monoclinic Sr2InNbO6 [C2/m, #12] / r²SCAN shifted to the HSE06 gap / refractive index at long wavelengths: 2.02 / electronic permittivity: 4.09 / refractive index at 589 nm: 2.07 / birefringence at long wavelengths: 0.020 / birefringence at 589 nm: 0.021 / Abbe number: 32
tetragonal BaLu2PdO5 [P4/mbm, #127] / r²SCAN shifted to the HSE06 gap / refractive index at long wavelengths: 2.18 / electronic permittivity: 4.75 / refractive index at 589 nm: 2.24 / birefringence at long wavelengths: 0.102 / birefringence at 589 nm: 0.124 / Abbe number: 28
SrV2O6 [C2/c] / r²SCAN shifted to the HSE06 gap / refractive index at long wavelengths: 1.85 / electronic permittivity: 3.41 / refractive index at 589 nm: 1.90 / birefringence at long wavelengths: 0.090 / birefringence at 589 nm: 0.091 / Abbe number: 23
orthorhombic KLiCrO4 [Pna21, #33] / r²SCAN shifted to the HSE06 gap / refractive index at long wavelengths: 1.85 / electronic permittivity: 3.44 / refractive index at 589 nm: 1.91 / birefringence at long wavelengths: 0.007 / birefringence at 589 nm: 0.008 / Abbe number: 19
rhombohedral ScAm(BO3)2 [R-3, #148] / r²SCAN shifted to the HSE06 gap / refractive index at long wavelengths: 1.80 / electronic permittivity: 3.24 / refractive index at 589 nm: 1.82 / birefringence at long wavelengths: 0.063 / birefringence at 589 nm: 0.070 / Abbe number: 44
zinc-blende ZnS [F-43m] / r²SCAN shifted to the HSE06 gap / refractive index at long wavelengths: 2.28 / electronic permittivity: 5.22 / refractive index at 589 nm: 2.37 / Abbe number: 20 / onset of direct absorption at 1 per μm: 3.40 eV / calculated onset above band gap: 0.02 eV [measured: refractive index = 2.37 (sphalerite, at 589 nm), electronic permittivity = 5.2 (sphalerite)]
LaAl3Br12 [P3121] / r²SCAN+rVV10 shifted to the HSE06 gap / refractive index at long wavelengths: 1.72 / electronic permittivity: 2.95 / refractive index at 589 nm: 1.74 / birefringence at long wavelengths: 0.002 / birefringence at 589 nm: 0.003 / Abbe number: 39
monoclinic RbLiSnSe3 [P21/m, #11] / r²SCAN+rVV10 shifted to the HSE06 gap / refractive index at long wavelengths: 2.50 / electronic permittivity: 6.23 / refractive index at 589 nm: 2.96 / birefringence at long wavelengths: 0.238 / birefringence at 589 nm: 0.587 / onset of direct absorption at 1 per μm: 1.88 eV
Rb2Cd2Po2S [C2/m] / r²SCAN+rVV10 shifted to the HSE06 gap / refractive index at long wavelengths: 2.51 / electronic permittivity: 6.30 / refractive index at 589 nm: 2.95 / birefringence at long wavelengths: 0.183 / birefringence at 589 nm: 0.401 / onset of direct absorption at 1 per μm: 1.77 eV
KCaYBr6 [P-31c] / r²SCAN+rVV10 shifted to the HSE06 gap / refractive index at long wavelengths: 1.74 / electronic permittivity: 3.02 / refractive index at 589 nm: 1.77 / birefringence at long wavelengths: 0.011 / birefringence at 589 nm: 0.012 / Abbe number: 32
La2Cu2O5 [Pbam] / r²SCAN shifted to the HSE06 gap / refractive index at long wavelengths: 2.44 / electronic permittivity: 5.93 / refractive index at 589 nm: 2.62 / birefringence at long wavelengths: 0.374 / birefringence at 589 nm: 0.525 / Abbe number: 8.6
monoclinic NaYbCl4 [P2/c, #13] / r²SCAN+rVV10 shifted to the HSE06 gap / refractive index at long wavelengths: 1.69 / electronic permittivity: 2.85 / refractive index at 589 nm: 1.73 / birefringence at long wavelengths: 0.045 / birefringence at 589 nm: 0.060 / Abbe number: 17
rhombohedral FrBiS2 [R-3m, #166] / r²SCAN+rVV10 shifted to the HSE06 gap / refractive index at long wavelengths: 2.74 / electronic permittivity: 7.53 / refractive index at 589 nm: 3.06 / birefringence at long wavelengths: 0.195 / birefringence at 589 nm: 0.290 / onset of direct absorption at 1 per μm: 2.58 eV
orthorhombic Li2YSbS4 [Imma, #74] / r²SCAN shifted to the HSE06 gap / refractive index at long wavelengths: 2.74 / electronic permittivity: 7.52 / refractive index at 589 nm: 3.02 / birefringence at long wavelengths: 0.039 / birefringence at 589 nm: 0.078 / onset of direct absorption at 1 per μm: 2.84 eV
orthorhombic BiInO3 [Pcca, #54] / r²SCAN shifted to the HSE06 gap / refractive index at long wavelengths: 2.18 / electronic permittivity: 4.76 / refractive index at 589 nm: 2.28 / birefringence at long wavelengths: 0.095 / birefringence at 589 nm: 0.110 / onset of direct absorption at 1 per μm: 3.06 eV
cubic Cs2SbBr6Cl [Fm-3m, #225] / r²SCAN+rVV10 shifted to the HSE06 gap / refractive index at long wavelengths: 2.49 / electronic permittivity: 6.19 / refractive index at 589 nm: 2.43 / onset of direct absorption at 1 per μm: 1.66 eV / calculated onset above band gap: 0.81 eV / onset of direct absorption at 10 per μm: 1.79 eV